Crystal, Space group, System, Method, Remark, Result
Mo₃ZrC₂N₂, "C2/m, no. 12", "point defect Mo_{N}⁰, 32-atom supercell", r2SCAN-L, -, density of states within about 0.4 eV of the Fermi level 0.342 states/eV per atom
V3Mo, Fm-3m, "W substituting for Mo, 1 in 8", DFT (LDA), -, density of states within about 0.4 eV of the Fermi level 1.395 states/eV per atom
CoZr₆Se₂, "P31m, no. 157", "point defect V_{Zr}⁰ (14-fold site), 27-atom supercell", DFT-PBEsol, -, density of states within about 0.4 eV of the Fermi level 0.791 states/eV per atom
Ti4VO8, C2/m, "neutral O vacancy (next to 2 Ti and 1 V), 26-atom cell", DFT-r2SCAN, -, density of states within about 0.4 eV of the Fermi level 0.356 states/eV per atom; spin polarisation near the Fermi level 8.72 %; net spin moment of the cell 4.665 μB; largest spin moment on one atom 1.810 μB
Ta₅CN₄, "P6̄m2, no. 187", "point defect V_{C}⁰, 40-atom supercell", DFT-HSE06, -, density of states within about 0.4 eV of the Fermi level 0.177 states/eV per atom
Cu2GeS3, Imm2, -, r2SCAN+D3(BJ)-ATM, -, density of states within about 0.4 eV of the Fermi level 0.108 states/eV per atom
Pd₃PtCa₂Si₄, "P4̄m2, no. 115", -, SCAN+rVV10, -, density of states within about 0.4 eV of the Fermi level 0.429 states/eV per atom
1T-vanadium disulfide, -, -, LDA (VWN), -, density of states within about 0.4 eV of the Fermi level 0.678 states/eV per atom; largest spin moment on one atom 0.000 μB
Ga₄AuPd₃Ca₂, "C222, no. 21", "point defect Zn_{Ga} (site 2 of 3), substitution level 1/12", DFT-r2SCAN, doubtful: this method may have relaxed the cell to another structure than the given one, density of states within about 0.4 eV of the Fermi level 0.444 states/eV per atom
Ba5Ga2Al3Sn, P-6m2, "Cd substituting for Ga, 1 in 6", DFT-PBEsol, -, density of states within about 0.4 eV of the Fermi level 0.495 states/eV per atom
Al₄In₂N₃P₃, "P1, no. 1", "point defect Sn_{In} (site 1 of 2), substitution level 1/4", r2SCAN+SOC, -, density of states within about 0.4 eV of the Fermi level 0.129 states/eV per atom
Y₂La₉Ca, "P4/mmm, no. 123", "point defect V_{Y}⁰, 24-atom supercell", DFT-HSE06, -, density of states within about 0.4 eV of the Fermi level 1.137 states/eV per atom
D019 SnFe₃, "P6₃/mmc, no. 194", "point defect Zn_{Fe}, substitution level 1/18", vdW-DF-cx, -, density of states within about 0.4 eV of the Fermi level 0.758 states/eV per atom; spin polarisation near the Fermi level -25.91 %; net spin moment of the cell 40.26 μB; largest spin moment on one atom 2.438 μB
Y₈SiAs₄S₃, "R3̄m, no. 166", "point defect Bi_{As} (site 1 of 2), substitution level 1/8", DFT-PBEsol, -, density of states within about 0.4 eV of the Fermi level 0.249 states/eV per atom
MnAl12, Im-3, -, OFR2, -, density of states within about 0.4 eV of the Fermi level 0.299 states/eV per atom
Ge₆C, "R3m, no. 160", "point defect V_{Ge}⁰ (site 8 of 12), 42-atom supercell", DFT-HSE06, -, density of states within about 0.4 eV of the Fermi level 0.154 states/eV per atom
Y₃GeTe₂, "P3̄m1, no. 164", -, DFT-HSE06, -, density of states within about 0.4 eV of the Fermi level 0.282 states/eV per atom
Si₃GeSn₂, "P3m1, no. 156", "point defect Al_{Si} (site 5 of 6), substitution level 1/18", DFT-HSE06, -, density of states within about 0.4 eV of the Fermi level 0.086 states/eV per atom
Sr2Cu2CoO2Se2, I4/mmm, -, EV93, -, density of states within about 0.4 eV of the Fermi level 0.433 states/eV per atom; spin polarisation near the Fermi level -63.27 %; largest spin moment on one atom 1.977 μB
In₅Rh, "Pmma, no. 51", "point defect Tl_{In} (site 2 of 4), substitution level 1/20", vdW-DF-cx, -, density of states within about 0.4 eV of the Fermi level 0.369 states/eV per atom
Ag₃AsSe₄, "P4̄3m, no. 215", "point defect Ge_{As}, substitution level 1/4", DFT-PBEsol, -, density of states within about 0.4 eV of the Fermi level 0.487 states/eV per atom
Ni6Zn2Ge, P-62m, "neutral O interstitial, 27-atom cell", DFT-PBEsol, -, density of states within about 0.4 eV of the Fermi level 0.839 states/eV per atom
Ta2N, P-31m, "Ga substituting for Ta, 16.7% Ga", DFT-HSE06, -, density of states within about 0.4 eV of the Fermi level 0.251 states/eV per atom
MgHfZn11, P-1, "Ag substituting for Zn (site 5 of 7), 1 in 22", DFT-PBEsol, -, density of states within about 0.4 eV of the Fermi level 0.243 states/eV per atom
ScLa₃Mg₄, "P4/mmm, no. 123", -, DFT-PBEsol, -, density of states within about 0.4 eV of the Fermi level 1.033 states/eV per atom; shear modulus (Hill average) 20.89 GPa; Young's modulus (Hill average) 53.22 GPa; elastic constant C11 47.36 GPa; elastic constant C12 35.49 GPa; elastic constant C13 34.26 GPa
Ag₂PtBa₄, "P1̄, no. 2", "point defect V_{Ag}⁰, 35-atom supercell", HSE12s, -, density of states within about 0.4 eV of the Fermi level 0.565 states/eV per atom
Ir5Sn7, I4mm, "Al substituting for Sn (site 2 of 3), 1 in 21", DFT-PBEsol, -, density of states within about 0.4 eV of the Fermi level 0.397 states/eV per atom
Ti₁₃Si₃, "Pmm2, no. 25", "point defect V_{Ti}⁰ (site 7 of 9), 32-atom supercell", DFT-HSE06, -, density of states within about 0.4 eV of the Fermi level 0.656 states/eV per atom
Ni₂Ru₅FeCo₈, "I4̄2m, no. 121", -, DFT-PBEsol, -, density of states within about 0.4 eV of the Fermi level 1.456 states/eV per atom; spin polarisation near the Fermi level -11.54 %; largest spin moment on one atom 1.527 μB; energy of mixing from Co4Fe3Ni and Co4Ru3Ni in the P-4m2 structure 12.79 meV/atom
TiMn₂Li₂Se₆, "P3̄1m, no. 162", -, r2SCAN+rVV10, -, density of states within about 0.4 eV of the Fermi level 0.364 states/eV per atom; spin polarisation near the Fermi level 93.25 %; largest spin moment on one atom 3.938 μB
GaCoGe, "Pnma, no. 62", "point defect As_{Ge}, 12.5% As-doped", DFT-HSE06, -, density of states within about 0.4 eV of the Fermi level 0.354 states/eV per atom
Pt₂B, "P6₃/mmc, no. 194", -, WC, -, density of states within about 0.4 eV of the Fermi level 0.506 states/eV per atom